Calculations on an Ir atom occupying a Zn lattice site in zincblende ZnS in F$\bar{4}$3m with DFT-r2SCAN yield a nearest-neighbour Ir–S distance, charge state -2 of 2.32 angstrom and an iridium displacement from the lattice site in the -2 charge state of 0.53 angstrom.